Simulation summary

r2SCAN ΔSCF gives a magnesium–carbon defect pair (Mg$_\text{Al}$–C$_\text{Al}$) in alpha-alumina in R$\bar{3}$c, rhombohedral (charge 0, atom: C with 3 O at 1.28 to 1.32 Å, part of the defect) (remark: such values missed their lab check) an initial-state term of ΔE$_B$(C 1s) (reference: C on the Al site, defect charge +1) of -0.49 eV.
r2SCAN ΔSCF on r2SCAN+rVV10 geometries predicts that a C atom (bonded to 3 H and C) of intact adsorbed BuOH on bare, unpassivated (100) TiN (at a coverage of 0.86/nm²) (remark: not checked against measurements) has an initial-state part of the C 1s shift (relative to C bonded to 3 H and C in gaseous BuOH, after adding the adsorbate-free surface's work function) of 0.64 eV.
r2SCAN ΔSCF on r2SCAN+rVV10 geometries predicts that a C atom (bonded to 3 H and C; one of 2 alike) of intact adsorbed tricarbonyl(2,3-dimethylbutadiene)ruthenium on (2×2)-O/Ru(0001) (0.25 ML, hcp hollow) (at a coverage of 0.99/nm²) (remark: not checked against measurements; at best metastable, as a reacted form is lower) has an initial-state part of the C 1s shift (relative to C bonded to 3 H and C in gaseous Ru(dmbd)(CO)3, after adding the adsorbate-free surface's work function) of 0.63 eV.
r2SCAN ΔSCF on r2SCAN+rVV10 geometries predicts that a C atom (in C8H10O2Ru; bonded to 3 C and Ru; one of 2 alike) of reacted tricarbonyl(2,3-dimethylbutadiene)ruthenium (split into C8H10O2Ru (on Al and Ru) and CO (on Ru)) on bare, unpassivated (110) RuAl (at a coverage of 1.00/nm²) (remark: not checked against measurements; other products may be lower) has an initial-state part of the C 1s shift (relative to C bonded to 3 C and Ru in gaseous Ru(dmbd)(CO)3, after adding the adsorbate-free surface's work function) of 0.18 eV.
PBEsol ΔSCF on HSE06 geometries gives a C atom (bonded to 4 Si at 1.74 to 1.85 Å; 2.2 Å from the defect's centre; 1.8 Å into the 4H-SiC from the interface at the Si face (0001) of 4H-SiC) at a C dangling bond (backed by three Si, a C adatom over a second-layer C) (charge 0; spin moment 1 μB; 0.4 Å into the amorphous SiO2 from the interface at the Si face (0001) of 4H-SiC) in a stack of N-incorporated SiO$_2$ on the polar surfaces of 4H-SiC (remark: atoms' shifts narrowly missed their lab check; one small model of the interface) a C 1s chemical shift due to initial-state effects, relative to the same atom in the defect-free system of 0.43 eV and a final-state contribution to the C 1s core-level shift relative to the same atom without the defect of -0.13 eV.
r2SCAN ΔSCF on r2SCAN+rVV10 geometries predicts that a C atom (bonded to 2 O and C) of intact adsorbed tBuCOOH on hydroxylated monoclinic HfO$_2$($\bar{1}$11) surface (2.3 terminal OH/nm², 2.3 bridging OH/nm²) (at a coverage of 0.76/nm²) (remark: not checked against measurements; at best metastable, as a reacted form is lower) has an initial-state part of the C 1s shift (relative to C bonded to 2 O and C in gaseous tBuCOOH) of 0.87 eV.
r2SCAN ΔSCF on r2SCAN+rVV10 geometries predicts that a C atom (in CHF2; bonded to H and 2 F, and to O of the surface) of reacted CF2 (turned into CHF2 (with H from the slab, on O)) on Si(100)-(2×1) slab with one OH at the same end of every dimer in a row and one H at the opposite end (at a coverage of 0.85/nm²) (remark: not checked against measurements; other products may be lower) has a ΔBE_initial(C 1s) vs. C bonded to 2 F in CF$_2$(g) of -0.02 eV.
r2SCAN ΔSCF on r2SCAN+rVV10 geometries predicts that a C atom (in C9H15Pt; bonded to 3 H and Pt; 4.0 Å above the adsorbate-free surface's top heavy atom; one of 2 alike) of the adsorbed product of the step Pt(MeCp)Me3 → C9H15Pt* + H* (Pt(MeCp)Me3 dissociates at a C-H bond of the ring's methyl) on Ir(111), with a quarter layer of O in fcc hollows (2×2) (coverage 0.98 per nm²) (remark: not checked against measurements; the product may have lower forms) has an initial-state part of the C 1s shift (relative to C bonded to 3 H and Pt in gaseous Pt(MeCp)Me3, after adding the adsorbate-free surface's work function) of 1.84 eV.
r2SCAN ΔSCF on r2SCAN+rVV10 geometries predicts that a C atom (bonded to 3 H and C; one of 4 alike) of intact adsorbed Si(OEt)4 on bare NiAl(110) (coverage 1.08 per nm²) (remark: not checked against measurements; partly dissociated, with a bond stretched by over 18%) has an initial-state part of the C 1s shift (relative to C bonded to 3 H and C in gaseous Si(OEt)4, after adding the adsorbate-free surface's work function) of 1.23 eV.
r2SCAN ΔSCF on r2SCAN+rVV10 geometries gives a C atom (bonded to H, 2 C and Ru; one of 4 alike) of intact adsorbed tricarbonyl(1,3-cyclohexadiene)ruthenium on bare Mo(110) (coverage 0.89 per nm²) (remark: not checked against measurements) an initial-state part of the C 1s shift (relative to C bonded to H, 2 C and Ru in gaseous Ru(chd)(CO)3, 1.43, 1.51 and 2.22 Å from its heavy neighbours, after adding the adsorbate-free surface's work function) of 0.63 eV.